amorphous InGaZnO4 of low density (5.24 g/cm³), Zn atom (neighbours O at 1.97, 1.98, 2.11 and 2.31 Å; H at 1.74 Å; nearest metal Ga at 2.78 Å; 1.74 Å from the defect) at an O vacancy holding one H (charge +1; as H on metal; the missing O was bonded to 1 In and 2 Zn; nearest metals Zn at 1.8 Å, In at 2.2 Å, Zn at 2.9 Å, Ga at 3.1 Å and Ga at 3.2 Å) by r2SCAN ΔSCF (remark: not checked against measurements; a learned potential made the glass; without the cell's charged background, about 0.2 eV higher per unit of positive charge) => Zn 2p XPS binding energy shift vs. the mean over Zn atoms in the defect-free film 0.29 eV